Simulation summary

hafnium zirconate (space group No. 7), complex formed by strontium on the hafnium site and carbon on the oxygen site (SrHf–CO), an ordered alloy, in its lowest form at each charge by HSE06 hybrid DFT (remark: the supercell may bias an open shell's anisotropy; its two charges lie on unlike sites or axes; a charge isn't stable at this strain; not checked against measurements) => defect level E(-1/-2) − Ev, (001) biaxial strain of +2% 3.557 eV
alpha-Al2O3 (space group R-3c), C on Al's site next to Si on Al's site, in its lowest form at each charge by HSE06 hybrid DFT (remark: the supercell may bias an open shell's anisotropy; a charge isn't stable at this strain; not checked against measurements) => defect level E(+1/0) − Ev, (001) biaxial strain of +2% 4.395 eV